| Compound | Space group | System | Method | Remark | Result |
|---|---|---|---|---|---|
| TiWSi2O8 | Pmm2 | 2 + 2 superlattice | PBEsol | - | calculated band gap 0.00 eV |
| Nb5RuSiGe | Pmm2 | 1 + 1 superlattice | PBEsol | - | density of states within about 0.4 eV of the Fermi level 0.530 states/eV per atom; shear modulus (Hill average) 108.6 GPa; Young's modulus (Hill average) 277.9 GPa; highest zone-centre vibration of the computed cell 311.3 cm⁻¹; Poisson's ratio (Hill average) 0.280; longitudinal speed of sound in a polycrystal 6.361 km/s |
| LaYN2 | P4/mmm | 3 + 3 superlattice | PBEsol | - | volume 16.3 Å³ per atom |
| ScAgCuIn | F-43m | - | LDA | - | volume 16.6 Å³ per atom |
| LaYAl2O6 | P4/mmm | 1 + 1 superlattice | rSCAN | doubtful | hole mass (harmonic mean over directions) 0.865 m_e |
| LaCuHgAu | Amm2 | 1 + 1 superlattice | HSE06 | - | formation energy -0.44 eV per atom |
| AlGaN2 | P3m1 | 2 + 2 superlattice | PET-MAD-S 1.6 (machine-learned potential) | - | bulk modulus 193 GPa |
| FeCo4Pd3 | I4/mmm | - | MACE-MPA-0 (machine-learned potential) | - | bulk modulus 181 GPa |
| Sr2MgH6 | P-3m1 | - | HSE06 | - | calculated band gap 3.72 eV |
| MgZnC | P3m1 | 3 + 3 superlattice | SevenNet-l3i5 (machine-learned potential) | - | volume 12.1 Å³ per atom |
| NaTmSe2 | R-3m | - | MACE-MPA-0 (machine-learned potential) | - | bulk modulus 38 GPa |
| HfTaS2Se2 | Cm | - | r2SCAN | - | calculated band gap 0.00 eV |
| SrAgIn2Sn | I4mm | - | HSE06 | - | formation energy -0.40 eV per atom |
| BaSrO2 | P-6m2 | 3 + 3 superlattice | HSE06 | - | shear modulus (Hill average) 36.95 GPa; Young's modulus (Hill average) 96.17 GPa; Poisson's ratio (Hill average) 0.301; longitudinal speed of sound in a polycrystal 4.762 km/s; transverse speed of sound in a polycrystal 2.539 km/s; elastic Debye temperature 318.7 K |
| ZrV2Mn | P4/mmm | - | MACE-MPA-0 (machine-learned potential) | - | volume 15.0 Å³ per atom |
| FeNi2W | P4/mmm | - | PBEsol+DMFT | - | calculated band gap 0.00 eV |